RuSi in Pm-3m, cubic, titanium impurity atoms dissolved, rich limits from the elemental reference phases or the onset of spontaneous vacancy formation, neglecting secondary compound phases
functional: r2SCAN
remark: not checked against measurements
equilibrium activation energy of diffusion as an interstitial, from its most stable site (Ru-rich): 9.28 eV
equilibrium activation energy of diffusion as an interstitial, from its most stable site (Si-rich): 9.01 eV